First-principles data

| Formula | System | Theory | Remark | Result |
|---|---|---|---|---|
| low-cristobalite SiO2 (101) facet terminated by single silanols at 4.9/nm² | Hf atom (in C8H12HfNO2; bonded to N, 2 O and 5 C, and to O of the surface) of the adsorbed product of the step O-Hf(C5H5)(NMe2)2* + HCOOH → O-Hf(C5H5)(NMe2)(O2CH)* + HNMe2 (earlier: HfCp(NMe2)3 binds at O-H and loses NMe2 as HNMe2), coverage 0.61 per nm² | r2SCAN+rVV10 | the product may have lower forms | d(Hf–N) 2.01 Å; min. Hf-O bond distance 2.21 Å; longest Hf–O bond 2.35 Å; min. Hf-C bond distance 2.47 Å; longest Hf–C bond 2.50 Å; bond length between adsorbate Hf and surface O 1.98 Å |
| Si(100)-(2×1):H with H–Si–Si–H dimers | Hf atom (in C9H24HfN3; bonded to 3 N, and to Si of the surface) of the adsorbed product of the step Si-H* + Hf(NEtMe)4 → Si-Hf(NEtMe)3* + HNEtMe, coverage 0.85 per nm² | r2SCAN+rVV10 | the product may have lower forms | d(Hf–N) 2.00 Å; bond length between adsorbate Hf and surface Si 2.80 Å; Δz above the uppermost heavy atom of the adsorbate-free surface 2.8 Å |